First-principles data

Within PBEsol, Al5Ga3Sb4As4 (space group Cm) is found to have a Voigt–Reuss–Hill shear modulus of 30.06 GPa, a Young's modulus (Voigt–Reuss–Hill average) of 76.37 GPa, a Poisson's ratio (Voigt–Reuss–Hill average) of 0.271, a hardness (Vickers, empirical estimate) of 4.539 GPa, a longitudinal sound speed in the polycrystalline material of 4.628 km s⁻¹ and a transverse wave speed c_T in a polycrystalline solid of 2.596 km s⁻¹.
cubic K2IrBr6 was studied in PET-OMat-S (machine-learned potential), where its Voigt–Reuss–Hill shear modulus equals 4.29 GPa, its Young's modulus (Voigt–Reuss–Hill average) equals 11.47 GPa, its elastic stiffness constant C11 equals 14.66 GPa, its elastic stiffness constant C12 equals 10.40 GPa, its elastic stiffness constant C44 equals 6.83 GPa and its Poisson's ratio (Voigt–Reuss–Hill average) equals 0.338.
Within PET-OMat-S (machine-learned potential), NaLaIn2I6 (space group R3) is found to have a Voigt–Reuss–Hill shear modulus of 3.10 GPa, a Young's modulus (Voigt–Reuss–Hill average) of 8.49 GPa, an elastic stiffness constant C11 of 15.46 GPa, an elastic stiffness constant C12 of 11.17 GPa, an elastic stiffness constant C13 of 8.28 GPa and an elastic stiffness constant C33 of 13.20 GPa.
K2MnSe2 (space group Ibam) was studied in PBEsol (remark: not the ground state), where its Voigt–Reuss–Hill shear modulus equals 9.73 GPa, its Young's modulus (Voigt–Reuss–Hill average) equals 25.63 GPa, its max. atomic spin moment m_s equals 4.219 μ_B, its Poisson's ratio (Voigt–Reuss–Hill average) equals 0.317, its longitudinal sound speed in the polycrystalline material equals 3.329 km s⁻¹ and its transverse wave speed c_T in a polycrystalline solid equals 1.723 km s⁻¹.
ZrS2 (space group R-3m) was studied in r2SCAN+D3(BJ), where its Voigt–Reuss–Hill shear modulus equals 19.93 GPa, its Young's modulus (Voigt–Reuss–Hill average) equals 50.79 GPa, its elastic stiffness constant C11 equals 140.4 GPa, its elastic stiffness constant C12 equals 28.69 GPa and its elastic stiffness constant C13 equals 10.34 GPa.
Within PET-OMat-S (machine-learned potential), HfPd5Al4 (space group P4/mmm) is found to have a Voigt–Reuss–Hill shear modulus of 42.44 GPa, a Young's modulus (Voigt–Reuss–Hill average) of 116.1 GPa, an elastic stiffness constant C11 of 165.3 GPa, an elastic stiffness constant C12 of 128.1 GPa, an elastic stiffness constant C13 of 137.9 GPa and an elastic stiffness constant C33 of 184.6 GPa.
RbKNaAgF6 (space group F-43m) was studied in SevenNet-0 (machine-learned potential), where its Voigt–Reuss–Hill shear modulus equals 14.39 GPa, its Young's modulus (Voigt–Reuss–Hill average) equals 37.35 GPa, its elastic stiffness constant C11 equals 55.19 GPa, its elastic stiffness constant C12 equals 18.54 GPa, its elastic stiffness constant C44 equals 12.24 GPa and its Poisson's ratio (Voigt–Reuss–Hill average) equals 0.298.
AgCuAl (space group Imma) was studied in PET-OMAD-S (machine-learned potential), where its Voigt–Reuss–Hill shear modulus equals 55.18 GPa, its Young's modulus (Voigt–Reuss–Hill average) equals 142.1 GPa, its Poisson's ratio (Voigt–Reuss–Hill average) equals 0.287, its longitudinal sound speed in the polycrystalline material equals 4.910 km s⁻¹, its transverse wave speed c_T in a polycrystalline solid equals 2.683 km s⁻¹ and its Debye temperature derived from elastic moduli equals 366.8 K.
MoGa2 (space group P6_222) was studied in PET-OMAD-S (machine-learned potential), where its Voigt–Reuss–Hill shear modulus equals 54.25 GPa, its Young's modulus (Voigt–Reuss–Hill average) equals 139.6 GPa, its elastic stiffness constant C11 equals 224.3 GPa, its elastic stiffness constant C12 equals 87.29 GPa, its elastic stiffness constant C13 equals 43.47 GPa and its elastic stiffness constant C33 equals 192.8 GPa.
Within PBEsol, K2O (space group Pnma) is found to have a Voigt–Reuss–Hill shear modulus of 12.79 GPa, a Young's modulus (Voigt–Reuss–Hill average) of 32.98 GPa, a Poisson's ratio (Voigt–Reuss–Hill average) of 0.289, a longitudinal sound speed in the polycrystalline material of 4.045 km s⁻¹ and a transverse wave speed c_T in a polycrystalline solid of 2.203 km s⁻¹.
MoRhCo6 (space group P4/mmm) was studied in PET-OMat-S (machine-learned potential), where its Voigt–Reuss–Hill shear modulus equals 100.9 GPa, its Young's modulus (Voigt–Reuss–Hill average) equals 250.5 GPa, its elastic stiffness constant C11 equals 240.2 GPa, its elastic stiffness constant C12 equals 124.5 GPa, its elastic stiffness constant C13 equals 124.8 GPa and its elastic stiffness constant C33 equals 222.3 GPa.
Within r2SCAN+D3(BJ), C6N4 (space group P-43m) is found to have a Voigt–Reuss–Hill shear modulus of 358.3 GPa, a Young's modulus (Voigt–Reuss–Hill average) of 794.9 GPa, an energy relative to the P21/c phase of -275.0 meV atom⁻¹, a Poisson's ratio (Voigt–Reuss–Hill average) of 0.109 and a longitudinal sound speed in the polycrystalline material of 15.71 km s⁻¹.
Within PET-OMat-S (machine-learned potential), Co2AgCu (space group P4mm) is found to have a Voigt–Reuss–Hill shear modulus of 51.49 GPa, a Young's modulus (Voigt–Reuss–Hill average) of 137.2 GPa, an elastic stiffness constant C11 of 218.6 GPa, an elastic stiffness constant C12 of 76.30 GPa, an elastic stiffness constant C13 of 118.9 GPa and an elastic stiffness constant C33 of 162.5 GPa.
Within MACE-MPA-0 (machine-learned potential), Ti4Ag3 (space group I4/mmm) is found to have a Voigt–Reuss–Hill shear modulus of 38.41 GPa, a Young's modulus (Voigt–Reuss–Hill average) of 103.8 GPa, an elastic stiffness constant C11 of 193.1 GPa, an elastic stiffness constant C12 of 57.19 GPa, an elastic stiffness constant C13 of 100.2 GPa and an elastic stiffness constant C33 of 141.9 GPa.
Within MACE-MPA-0 (machine-learned potential), Eu2Pd2Ag (space group C2/c) is found to have a Voigt–Reuss–Hill shear modulus of 22.84 GPa, a Young's modulus (Voigt–Reuss–Hill average) of 59.86 GPa, a Poisson's ratio (Voigt–Reuss–Hill average) of 0.311, a longitudinal sound speed in the polycrystalline material of 3.095 km s⁻¹, a transverse wave speed c_T in a polycrystalline solid of 1.622 km s⁻¹ and a Debye temperature derived from elastic moduli of 187.5 K.
Within PET-MAD-S 1.6 (machine-learned potential), InSeS (space group P2_1/c) is found to have a Voigt–Reuss–Hill shear modulus of 17.48 GPa, a Young's modulus (Voigt–Reuss–Hill average) of 44.62 GPa, a Poisson's ratio (Voigt–Reuss–Hill average) of 0.276, a longitudinal sound speed in the polycrystalline material of 3.451 km s⁻¹, a transverse wave speed c_T in a polycrystalline solid of 1.919 km s⁻¹ and a Debye temperature derived from elastic moduli of 213.9 K.
AuCo5Sn6 (space group P-3m1) was studied in PET-OMat-S (machine-learned potential), where its Voigt–Reuss–Hill shear modulus equals 37.35 GPa, its Young's modulus (Voigt–Reuss–Hill average) equals 99.49 GPa, its elastic stiffness constant C11 equals 121.1 GPa, its elastic stiffness constant C12 equals 64.63 GPa, its elastic stiffness constant C13 equals 97.38 GPa and its elastic stiffness constant C33 equals 179.2 GPa.
Within PET-MAD-S 1.6 (machine-learned potential), Cd3NbAu4 (space group P4/mmm) is found to have a Voigt–Reuss–Hill shear modulus of 21.26 GPa, a Young's modulus (Voigt–Reuss–Hill average) of 59.94 GPa, an elastic stiffness constant C11 of 136.4 GPa, an elastic stiffness constant C12 of 94.80 GPa, an elastic stiffness constant C13 of 103.7 GPa and an elastic stiffness constant C33 of 117.8 GPa.
Within SevenNet-0+D3(BJ) (machine-learned potential), HfZrS3Se (space group Pm) is found to have a Voigt–Reuss–Hill shear modulus of 23.14 GPa, a Young's modulus (Voigt–Reuss–Hill average) of 58.54 GPa and a Poisson's ratio (Voigt–Reuss–Hill average) of 0.265.
Within Stillinger-Weber (force field), Cd7HgSeTe7 (space group R3m) is found to have a Voigt–Reuss–Hill shear modulus of 20.09 GPa, a Young's modulus (Voigt–Reuss–Hill average) of 52.29 GPa, an elastic stiffness constant C11 of 72.84 GPa, an elastic stiffness constant C12 of 30.59 GPa, an elastic stiffness constant C13 of 27.96 GPa and an elastic stiffness constant C33 of 75.62 GPa.
Within MACE-MPA-0 (machine-learned potential), MgBeMn2Te4 (space group R3m) (remark: not the ground state) is found to have a Voigt–Reuss–Hill shear modulus of 14.65 GPa, a Young's modulus (Voigt–Reuss–Hill average) of 39.11 GPa, an elastic stiffness constant C11 of 58.21 GPa, an elastic stiffness constant C12 of 26.58 GPa, an elastic stiffness constant C13 of 27.63 GPa and an elastic stiffness constant C33 of 78.58 GPa.
Within MACE-MPA-0 (machine-learned potential), La3CoO (space group Pm-3m) is found to have a Voigt–Reuss–Hill shear modulus of 21.54 GPa, a Young's modulus (Voigt–Reuss–Hill average) of 57.21 GPa, an elastic stiffness constant C11 of 88.14 GPa, an elastic stiffness constant C12 of 39.14 GPa, an elastic stiffness constant C44 of 19.76 GPa and a Poisson's ratio (Voigt–Reuss–Hill average) of 0.328.
Cd2Hg3Te5 (space group I-4m2) was studied in r2SCAN, where its Voigt–Reuss–Hill shear modulus equals 13.72 GPa, its Young's modulus (Voigt–Reuss–Hill average) equals 36.94 GPa, its elastic stiffness constant C11 equals 63.00 GPa, its elastic stiffness constant C12 equals 23.21 GPa, its elastic stiffness constant C13 equals 34.69 GPa and its elastic stiffness constant C33 equals 49.92 GPa.
NbCu3Al (space group Cmcm) was studied in MACE-MPA-0 (machine-learned potential), where its Voigt–Reuss–Hill shear modulus equals 40.60 GPa, its Young's modulus (Voigt–Reuss–Hill average) equals 111.0 GPa, its Poisson's ratio (Voigt–Reuss–Hill average) equals 0.367, its longitudinal sound speed in the polycrystalline material equals 5.095 km s⁻¹, its transverse wave speed c_T in a polycrystalline solid equals 2.338 km s⁻¹ and its Debye temperature derived from elastic moduli equals 326.3 K.
Within PET-MAD-S 1.6 (machine-learned potential), Ti4InGeN2 (space group P-6m2) is found to have a Voigt–Reuss–Hill shear modulus of 93.99 GPa, a Young's modulus (Voigt–Reuss–Hill average) of 231.6 GPa, an elastic stiffness constant C11 of 252.5 GPa, an elastic stiffness constant C12 of 85.33 GPa, an elastic stiffness constant C13 of 91.85 GPa and an elastic stiffness constant C33 of 254.0 GPa.
MnPd8 (space group I4/mmm) was studied in PET-OMat-S (machine-learned potential), where its Voigt–Reuss–Hill shear modulus equals 49.84 GPa, its Young's modulus (Voigt–Reuss–Hill average) equals 133.6 GPa, its elastic stiffness constant C11 equals 215.6 GPa, its elastic stiffness constant C12 equals 74.20 GPa, its elastic stiffness constant C13 equals 121.9 GPa and its elastic stiffness constant C33 equals 188.6 GPa.
ZnRh7 (space group Fm-3m) was studied in GFN1-xTB (tight binding), where its Voigt–Reuss–Hill shear modulus equals 82.06 GPa, its Young's modulus (Voigt–Reuss–Hill average) equals 212.0 GPa, its elastic stiffness constant C11 equals 248.4 GPa, its elastic stiffness constant C12 equals 130.8 GPa, its elastic stiffness constant C44 equals 102.5 GPa and its Poisson's ratio (Voigt–Reuss–Hill average) equals 0.292.
Within PET-OMat-S (machine-learned potential), Rh2CoGe (space group I4/mmm) is found to have a Voigt–Reuss–Hill shear modulus of 59.44 GPa, a Young's modulus (Voigt–Reuss–Hill average) of 160.7 GPa, an elastic stiffness constant C11 of 223.0 GPa, an elastic stiffness constant C12 of 135.2 GPa, an elastic stiffness constant C13 of 174.4 GPa and an elastic stiffness constant C33 of 234.5 GPa.
Within MEAM (force field), CrCo5 (space group P4/mmm) is found to have a Voigt–Reuss–Hill shear modulus of 71.42 GPa, a Young's modulus (Voigt–Reuss–Hill average) of 191.0 GPa, an energy relative to the Cmmm phase of -6.75 meV atom⁻¹, a Poisson's ratio (Voigt–Reuss–Hill average) of 0.337, a longitudinal sound speed in the polycrystalline material of 5.810 km s⁻¹ and a transverse wave speed c_T in a polycrystalline solid of 2.881 km s⁻¹.
CdMoIr2 (space group P4/mmm) was studied in PET-MAD-S 1.6 (machine-learned potential), where its Voigt–Reuss–Hill shear modulus equals 97.24 GPa, its Young's modulus (Voigt–Reuss–Hill average) equals 250.6 GPa, its elastic stiffness constant C11 equals 318.9 GPa, its elastic stiffness constant C12 equals 108.1 GPa, its elastic stiffness constant C13 equals 154.9 GPa and its elastic stiffness constant C33 equals 305.5 GPa.
Within PET-OMat-S (machine-learned potential), MnFe8Pt2Ni (space group Pmm2) is found to have a Voigt–Reuss–Hill shear modulus of 61.86 GPa, a Young's modulus (Voigt–Reuss–Hill average) of 161.2 GPa, a Poisson's ratio (Voigt–Reuss–Hill average) of 0.303, a longitudinal sound speed in the polycrystalline material of 4.537 km s⁻¹, a transverse wave speed c_T in a polycrystalline solid of 2.411 km s⁻¹ and a Debye temperature derived from elastic moduli of 346.9 K.
Within r2SCAN, Ba2PbS3 (space group P-3m1) (on the lattice of Ba2CaS3) is found to have a Voigt–Reuss–Hill shear modulus of 27.95 GPa, a Young's modulus (Voigt–Reuss–Hill average) of 72.29 GPa, an elastic stiffness constant C11 of 92.63 GPa, an elastic stiffness constant C12 of 33.60 GPa and an elastic stiffness constant C13 of 47.20 GPa.